First-principles data

| compound | symmetry | case | method | result |
|---|---|---|---|---|
| (100)-oriented Pt2HfMgSr surface | #119 | film thickness 8.7 Å | TM | DOS within ~0.2 eV of EF 0.749 states/eV per atom |
| K4PdAs2 | R-3m | - | DFT-r2SCAN | lattice parameter a 5.602 Å; unit-cell parameter c 27.75 Å; ρ 2.727 g/cm3; ⟨dNN⟩ 2.957 Å; minimum nearest-neighbour distance 2.346 Å |
| La2GeI2 | #166 | sheet, 3-layer-thick film | r2SCAN+D3(BJ)-ATM | E_vac − E_CBM 4.4 eV |
| boron subphosphide | #166 | - | WC | electron band mass 0.37 mₑ |